Computed values

A neutral Nb-on-W antisite in NbWMo (P3m1, #156) (pure-element reservoirs, 27-atom supercell) was studied in PBEsol, where its energy of formation equals 0.0 eV.
Within MACE-MPA-0 (machine-learned potential), a neutral Hg-on-Mg antisite in Hg2MgTe3 (P3m1) (24-atom cell, from the pure elements) is found to have an energy of formation of 1.4 eV.
Within AM05, a neutral interstitial Kr atom in ordered Ta<sub>0.5</sub>Nb<sub>0.5</sub>P (Cm, #8) (pure-element reservoirs, 36-atom supercell) (remark: doubtful: it includes the strain energy of another functional's geometry) is found to have an energy of formation of 11.2 eV.
Within PBEsol, a neutral interstitial H atom in Si<sub>3</sub>C (P3m1, #156) (silicon-rich, 36 atoms/cell) is found to have an energy of formation of 0.3 eV.
A neutral missing In atom in Cu<sub>2</sub>InGaS<sub>4</sub> (I-4, #82) (pure-element reservoirs, 32-atom supercell) was studied in PBEsol (remark: doubtful: it includes the strain energy of another functional's geometry), where its energy of formation equals 3.2 eV.
Within r2SCAN, a neutral missing Pb atom in lead sulfide (I4/mmm, #139) (+2.25% biaxial (001) strain, 32-atom supercell, Pb-rich conditions) (remark: doubtful: it includes the strain energy of another functional's geometry) is found to have an energy of formation of 3.1 eV.
A neutral Si interstitial in FeB-type hafnium monosilicide (Pnma, #62) (hafnium-rich, 32 atoms/cell) was studied in r2SCAN+D3(BJ)-ATM, where its energy of formation equals 6.5 eV.
Within PET-OMat-S (machine-learned potential), a neutral Hf-on-Ti antisite in Ti<sub>2</sub>HfCN<sub>2</sub> (I4/mmm, #139) (pure-element reservoirs, 30-atom supercell) is found to have an energy of formation of -0.3 eV.
Within SevenNet-0 (machine-learned potential), a neutral Zr interstitial in ordered Hf<sub>0.5</sub>Zr<sub>0.5</sub>O<sub>2</sub> (P-4m2, #115) (referenced to the elemental phases, 24 atoms per supercell, biaxial ε<sub>∥</sub> = -0.75% in (001)) is found to have an energy of formation of 5.7 eV.
A neutral interstitial N atom in zirconium trichloride (P6<sub>3</sub>/mcm, #193) (chlorine-rich, 24 atoms/cell) was studied in PBE+D3(BJ), where its energy of formation equals 1.4 eV.
A neutral missing Ge atom in orthorhombic palladium monogermanide (germanium-rich, 32 atoms/cell) was studied in MACE-MPA-0 (machine-learned potential), where its energy of formation equals 1.3 eV.
Within rev-vdW-DF2, a neutral missing Mo atom (site 2 of 3) in WMo<sub>3</sub>S<sub>4</sub>Te<sub>4</sub> (Pm, #6) (pure-element reservoirs, 24-atom supercell) is found to have an energy of formation of 3.6 eV.
A neutral missing Ge atom in germanium dioxide (I4<sub>1</sub>/amd, #141) (germanium-rich, 30 atoms/cell) was studied in PBE+D3(BJ) (remark: doubtful: it includes the strain energy of another functional's geometry), where its energy of formation equals 11.0 eV.
Within PBEsol, a neutral C interstitial in IrAgCuAl9 (P4mm) (24-atom cell, from the pure elements) is found to have an energy of formation of 0.8 eV.
A neutral O interstitial in rock-salt ZrC (Fm-3m) (32-atom cell, C-rich) was studied in PBE (remark: doubtful: it includes the strain energy of another functional's geometry), where its energy of formation equals 1.2 eV.
A neutral P-on-Al antisite in Al<sub>2</sub>NP (R-3m, #166) (pure-element reservoirs, 28-atom supercell) was studied in PBE (remark: doubtful: it includes the strain energy of another functional's geometry), where its energy of formation equals 0.5 eV.
Within LDA, a neutral Al-on-As antisite (site 6 of 7) in ordered AlAs<sub>0.875</sub>Sb<sub>0.125</sub> (Pm, #6) (pure-element reservoirs, 32-atom supercell) (remark: doubtful: it includes the strain energy of another functional's geometry) is found to have an energy of formation of 3.5 eV.
Within PET-MAD-S 1.6 (machine-learned potential), a neutral missing Sn atom in SnGeSeTe (R3m, #160) (pure-element reservoirs, 28-atom supercell) is found to have an energy of formation of 0.5 eV.
A neutral missing Te atom (site 6 of 9) in Bi<sub>2</sub>Sb<sub>4</sub>Te<sub>9</sub> (P1, #1) (pure-element reservoirs, 30-atom supercell) was studied in r2SCAN+D3(BJ), where its energy of formation equals 1.8 eV.
A neutral missing O atom (next to 2 Ti) in Pb<sub>3</sub>ZrTi<sub>2</sub>O<sub>9</sub> (Cmm2, #35) (pure-element reservoirs, 30-atom supercell) was studied in MACE-MPA-0+D3(BJ) (machine-learned potential), where its energy of formation equals 5.0 eV.
Within LDA, a neutral missing Nb atom in ZrNbC<sub>2</sub> (R-3m, #166) (pure-element reservoirs, 28-atom supercell) (remark: doubtful: it includes the strain energy of another functional's geometry) is found to have an energy of formation of 7.2 eV.
A neutral Al-on-In antisite (site 3 of 3) in ordered In<sub>0.75</sub>Al<sub>0.25</sub>N (R3m, #160) (pure-element reservoirs, 32-atom supercell) was studied in PET-OMat-S (machine-learned potential), where its energy of formation equals -2.7 eV.
Within PBE, a neutral Mo-on-W antisite in ordered W<sub>0.5</sub>Mo<sub>0.5</sub>N (Pmm2, #25) (pure-element reservoirs, 32-atom supercell) is found to have an energy of formation of -0.5 eV.
Within MACE-MPA-0 (machine-learned potential), a neutral missing P atom (next to 6 Ag and 3 Ca) in Ca<sub>3</sub>Ag<sub>3</sub>AsP<sub>2</sub> (P3, #143) (pure-element reservoirs, 27-atom supercell) is found to have an energy of formation of 1.6 eV.